{"compound": "α-cristobalite SiO2(101) with 4.9 ≡Si-OH per nm² (one OH per surface Si bearing it)", "system": "etch step (*CH2)2(*O)SiF + HF(g) + NH3(g) → (*CH2)(*O)SiF2 + *CH3 + NH3(g) (HF breaking the Si-C back bond, with NH3 as the proton's relay; CH2 in place of two of the site's O neighbours), in-plane supercell area: 1.63 nm2", "method": "HSE06-D3(BJ)//r2SCAN+rVV10", "remark": "not checked against measurements", "ΔE (separated reactants → separated products) [eV]": -0.84, "reaction energy to the adsorbed products, referenced to the separated reactants, excluding desorption [eV]": -1.03, "desorption energy of the gaseous reaction product [eV]": 0.19}
{"compound": "β-phase Si3N4(0001) at coverages of 6.0 NH2 nm⁻² and 6.0 NH nm⁻²", "system": "reaction N-SiH2(NHtBu)* + N → N-SiH(NHtBu)* + NH (hydrogen abstraction by a radical; following N-H* + SiH2(NHtBu)2 → N-SiH2(NHtBu)* + tBuNH2; the grafted Si is bonded to one NH of the surface), computational cell spanning 1.50 nm^2", "method": "HSE06-D3(BJ)//r2SCAN+rVV10", "remark": "not checked against measurements", "reaction energy with reactants and products at infinite separation [eV]": 0.30, "energy of the separated products relative to the separated reactants for the best site identified [eV]": 0.22, "ΔE_rxn from separated reactants to products still adsorbed on the surface [eV]": 0.05, "ΔE for desorption of the volatile product [eV]": 0.24}
{"compound": "HCOOH* → HCOO* + H* on Rh(111) at an hfac precoverage of 1.3 nm⁻²", "system": "1.57 nm² cell, hfac: hexafluoroacetylacetonate", "method": "rev-vdW-DF2", "remark": "not checked against measurements", "reaction energy with each species adsorbed separately [eV]": -0.58}
{"compound": "CH3C(CH2)CH3(ads) → CH3C(CH2)CH2(ads) + H(ads) on Al/Cu-terminated θ-CuAl2(101)", "method": "RPBE//rev-vdW-DF2", "remark": "not checked against measurements; the surface itself rearranges", "reaction energy with each species adsorbed separately [eV]": 0.27}
{"compound": "reaction Al(CH3)3* → Al(CH3)2* + CH3* on Al/Ni-terminated NiAl(110) precovered with 3.0 (EtCp) per nm²", "system": "periodic surface cell of 1.64 square nanometres", "method": "optB88-vdW//rev-vdW-DF2", "remark": "this method puts whole depositions too far uphill; it may split as it lands", "reaction energy with each species adsorbed separately [eV]": 0.73}
{"compound": "reaction Mo(CH2CHCH2)Cp(CO)2* + O* → Mo(CH2CHCH2)Cp(CO)* + CO2* on Mo(111)", "method": "rev-vdW-DF2", "remark": "this method puts whole depositions too far uphill; an adsorbate's ring lies on the surface, and has nearly left its metal", "reaction energy with each species adsorbed separately [eV]": 0.10}
{"compound": "the reaction Al(CH3)2Cl* → Al(CH3)Cl* + CH3* on Al-terminated D023-ZrAl3(110)", "method": "RPBE//rev-vdW-DF2", "remark": "this method puts whole depositions too far uphill", "reaction energy with each species adsorbed separately [eV]": -0.20}
{"compound": "CH3CH2I* → CH3CHI* + H* on Ir(111) at an hfac precoverage of 1.9 nm⁻²", "system": "1.61 nm² cell, hfac: hexafluoroacetylacetonate", "method": "optB88-vdW//rev-vdW-DF2", "remark": "not checked against measurements", "reaction energy with each species adsorbed separately [eV]": 0.27}